* Ta-Rh-Au compound Ta2RhAu (P4/mmm, #123): DFT-r2SCAN absorption of a small sphere in water (400 to 700 nm) 15 μm²/μm³, absorption of a small sphere in water (700 to 1350 nm) 4.7 μm²/μm³
* iron cobalt germanide Fe2CoGe (P4/mmm, #123): DFT-r2SCAN mean Bader basin volume (Fe) 11.1 Å³, mean Bader basin volume (Co) 11.7 Å³, mean Bader basin volume (Ge) 14.9 Å³
* Ra4CaCl10 (I4/m): r²SCAN+rVV10 volume 32.7 Å³ per atom
* vanadium selenide VSe (P63/mmc, #194): DFT-r2SCAN largest spin moment within a sphere 2.39 μB, best other order less best altermagnet -76 meV per magnetic atom
* Sr(AsF3)(AsF6)2 (P212121, #19): DFT-r2SCAN electrons per atom (filled shells, As 4s) 0.9, band centre from the valence band top (filled shells, As 4s) -7.09 eV, electrons per atom (filled shells, As 4p) 1.0, band centre from the valence band top (filled shells, As 4p) -4.29 eV, electrons per atom (filled shells, F 2p) 5.6, band centre from the valence band top (filled shells, F 2p) -2.26 eV
* strontium platinum germanide SrPtGe2 (Cmcm, #63): DFT-r2SCAN formation energy -0.79 eV per atom
* cesium holmium zinc selenide CsHoZnSe3 (Cmcm, #63): r²SCAN+rVV10 shifted to the HSE06 gap (remark: 4f levels left out) onset of direct absorption at 1 per μm 3.17 eV, calculated onset above band gap 0.15 eV, onset of direct absorption at 10 per μm 3.76 eV, direct absorption at 589 nm 0.00 per μm, efficiency of an ideal solar cell 0.5 μm thick by direct absorption 2.7 %
* PuPoO4 (I41/amd): r²SCAN+U other spins edge below the valence band top 0.45 eV, other spins edge above the conduction band bottom 0.98 eV
* KCdAsF6 (P312, #149): DFT-r2SCAN electron density of states mass 13 m_e, effective density of conduction states at 300 K 1.1e+21 per cm³, distance to the next conduction band 0.50 eV, hole mass 12 m_e, hole density of states mass 20 m_e, effective density of valence states at 300 K 2.2e+21 per cm³
* Au-In-Bi compound Au8In2Bi (P-1, #2): DFT-r2SCAN elastic constant (C44) 15.3 GPa, elastic constant (C55) 16.5 GPa, elastic constant (C66) 12.0 GPa, elastic constant (C14) -0.9 GPa, elastic constant (C15) 6.5 GPa, elastic constant (C16) 0.3 GPa
* 14H-SiC (P3m1): r²SCAN shifted to the HSE06 gap refractive index at long wavelengths 2.50, electronic permittivity 6.24, refractive index at 589 nm 2.57, birefringence at long wavelengths 0.030, birefringence at 589 nm 0.037, Abbe number 31; vs lab value: SiC (moissanite, P63mc): refractive index 2.69 (single crystal); SiC (phase not stated): electronic permittivity 6.7 (approximate), size of the birefringence 0.043 (single crystal, at 589 nm)
* C14H28Cu2O20 (P-1, #2): r²SCAN+rVV10 effective density of valence states at 300 K 4.9e+20 per cm³, distance to the next valence band of its spin 0.02 eV, distance to the valence top of the other spin 0.11 eV